Simulation summary

[SevenNet-l3i5 (machine-learned potential)] Na₂MgZrS₄ [P2/m, No. 10] (remark: without LO-TO splitting): highest optical phonon frequency at Γ = 312 cm⁻¹
[PET-OMat-S (machine-learned potential)] Ta₅Ru [Cmmm, No. 65]: incompressibility = 209 GPa
[MACE-MPA-0 (machine-learned potential)] BaCa₂Ag [P4/mmm, No. 123]: heat of formation = -0.1 eV per atom
[PBEsol] Li3Nb3FeOs2Sn3 [Imm2]: incompressibility = 172 GPa
[r2SCAN] Cu2InBTe2Se2 [P1]: heat of formation = -0.2 eV per atom
[r2SCAN] BaAuNiAs₂ [I-4m2, No. 119]: heat of formation = -0.6 eV per atom
[LAK] CdPb2SeTe2 [I-4m2]: calculated bandgap = 1.2 eV
[HSE06] Ta3ZrC4 [Pmmm]: Debye characteristic temperature from elastic data = 634.6 K
[PET-MAD-S 1.6 (machine-learned potential)] AgScIrPt [F-43m, No. 216]: heat of formation = -0.5 eV per atom
[PET-MAD-S 1.6 (machine-learned potential)] BaCaAg2As2 [P-3m1], +2% biaxial strain in the (11-20) plane, other dimensions held (remark: without LO-TO splitting): highest optical phonon frequency at Γ = 184 cm⁻¹
[GAM] Li3Au4Zn [P4/mmm] (remark: doubtful: it relaxed to a cell whose proportions differ from the given one's by over 8%): mean atomic volume = 17 Å3/atom
[r2SCAN] Y₄PAsBiSb [P2/m, No. 10]: heat of formation = -1.5 eV per atom